DFT results

AgIn4AlSe8 in P-42m by HSE03 -> electron effective mass m* 0.16 m₀
C18H12N4 in #2, under an applied pressure of 1.5 GPa by rVV10 -> electron effective mass m* 0.87 m₀
Mo2ZrS8 in #164 by rev-vdW-DF2 (remark: doubtful) -> electron effective mass m* 0.79 m₀
CSe2 in #205, under an applied pressure of 1.5 GPa by hybrid DFT (HSE06) -> electron effective mass m* 1.38 m₀
OF2 in #62, under an applied pressure of 4 GPa by rev-vdW-DF2 -> electron effective mass m* 1.73 m₀
KHBr2 in #140 by DFT (r2SCAN) -> electron effective mass m* 0.36 m₀
ordered In0.125Ga0.375Al0.5As in #5, under an applied pressure of 3 GPa by DFT (PBEsol) -> electron effective mass m* 0.16 m₀
ScInK2I6 in #146 by DFT (PBEsol) -> electron effective mass m* 0.90 m₀
C16H8Se3 in P212121, on the lattice of C16H8S3 by r2SCAN+D3(BJ) -> electron effective mass m* 2.61 m₀
CsBrF2 in P63/mmc by DFT (PBEsol) -> electron effective mass m* 1.16 m₀
HfBaN2 in #129 by DFT (r2SCAN) (remark: doubtful) -> electron effective mass m* 0.32 m₀
ordered Ba0.5Sr0.5ZrAs2O8 in #12 by DFT (PBEsol) (remark: doubtful) -> electron effective mass m* 0.89 m₀